Calculated properties

Formula; Space group; System; Functional; Remark; Result
molybdenum monoarsenide; P63/mmc; neutral As vacancy, 32-atom cell, Mo-rich; LDA; doubtful: it includes the strain energy of another functional's geometry; E_form 2.89 eV
MgSSnTe; R3m; substitutional As impurity at the S site, 1 in 13; MACE-MPA-0 (machine-learned potential); -; substitutional energy 1.27 eV
Br6CaCs2Zn; Fm-3m; -; GGA-PBE; -; calculated lowest direct band-gap energy E_dir 2.505 eV
Ga2InN3; P3m1; neutral N vacancy (site 2 of 6), 36-atom cell; GGA-PBE; -; "average nearest-neighbor outward relaxation at the defect site -0.003 Å; largest host-atom relaxation distance 0.106 Å"